Simulation summary

Crystal  Symmetry  Method  Result
triclinic C24H27N3O8SZn  P1, #1  r2SCAN+rVV10  bulk/shear modulus ratio 2.39; longitudinal elastic wave velocity (v_l) 4.21 km s⁻¹; transverse sound velocity 2.18 km s⁻¹; mean sound velocity v_m 2.44 km s⁻¹; Debye temperature θ_D 348 K; minimum lattice thermal conductivity 1.1 W m-1 K-1
Dy5Ni2In4  Pbam  r²SCAN  minimum dysprosium–nickel bond distance d_min 2.73 Å; minimum nickel–indium bond distance d_min 2.82 Å; minimum dysprosium–indium bond distance d_min 3.14 Å
Cs3Be2Br8  R-3m  r2SCAN+rVV10  magnetic polarization J 0.026 T; spin polarization at the Fermi level -82 %
rhombohedral RbK2Mg3H9  R-3m, #166  r²SCAN  m_e* (∥ ab) 0.40 m0; m_e*[001] 0.52 m0